## gaseous Ti(OMe)4(OH2), name: aquatetramethoxotitanium
G0W0@ωB97X-D3(BJ)//ωB97X-D3(BJ) results
remark: not checked against measurements
IE of occupied level 13, numbered from the top with degenerate levels merged: 15.6 eV
IE of occupied level 14, numbered from the top with degenerate levels merged: 18.9 eV
IE of occupied level 15, numbered from the top with degenerate levels merged: 21.6 eV
IE of occupied level 16, numbered from the top with degenerate levels merged: 29.8 eV
IE of occupied level 17, numbered from the top with degenerate levels merged: 32.5 eV

## alpha-aluminum(III) oxide [R-3c], Te at the O position (TeO), net spin moment: 0 μB for charge +2, 1 μB for charge +1
DFT-r2SCAN results
remark: such values missed their lab check
Franck–Condon shift dFC in charge state +2, from the geometry of charge state +1: 1.54 eV
Huang–Rhys factor on the q = +2 potential energy surface, starting from the q = +1 structure: 29
effective phonon frequency ħΩ for charge state +2 in the +2/+1 configuration coordinate diagram: 45 meV
Franck–Condon shift dFC in charge state +1, from the geometry of charge state +2: 1.76 eV
Huang–Rhys factor on the q = +1 potential energy surface, starting from the q = +2 structure: 37
effective phonon frequency ħΩ for charge state +1 in the +2/+1 configuration coordinate diagram: 40 meV

## In-Ga-Zn oxide (amorphous, 3:2:1 metal atomic ratio), O atom (bonded to 4 In; 3.00 Å from the defect) at an O vacancy (charge +2; the missing O was bonded to 3 In and 1 Ga; nearest metals In at 2.3 Å, In at 2.4 Å, Ga at 2.4 Å, In at 2.5 Å and Ga at 3.7 Å)
LAK on r2SCAN geometries results
remark: such values missed their lab check; a learned potential made the glass
NQCC C_Q for ¹⁷O: -2.44 MHz

## CH₃C(CH₂)CH₃ on Ni(111)
rev-vdW-DF2 results
ΔZPE of adsorption: -0.03 eV
adsorbate net charge from Bader charge analysis: -0.20 e
work function shift on adsorption at 1 adsorbate per 0.85 nm²: -0.98 eV
maximum harmonic vibrational wavenumber of the adsorbate: 2985 cm⁻¹